formula & symmetry & functional & workfunction [eV] \\
\hline
AcTe3(010) & Cmcm, orthorhombic & r2SCAN+D4 & 5.32 \\